First-principles data

formula  space group  functional  formation energy per atom [eV per atom]  experimental value
LiMgRuSn  F-43m  r2SCAN  -0.26  -
MnNaO4V  Cmcm  PBE  -2.06  -
Mn2NbSb3  P63/mcm  r2SCAN  -0.20  -
Mn2NiSe3  P63/mcm  r2SCAN+rVV10  -0.67  -
AuScO2  P63/mmc  r2SCAN  -2.43  -
C54 TiSi2  Fddd  r2SCAN  -0.52  formation enthalpy = -42.9 kcal/mol, or -0.62 eV/atom (298 K)
Lu2Se3 (lutetium sesquiselenide)  Pbcn  r2SCAN+rVV10  -2.03  -
Ir2MnAl  P4/mmm  r2SCAN  -0.75  -
LiLuS2  R-3m  PBE  -1.84  -
(P3N3Br6)(Br2)  Cm  r2SCAN+rVV10  -0.32  -
VMoC2  P63/mmc  r2SCAN  -0.29  -
In3O4P  R3  r2SCAN+U  -1.63  -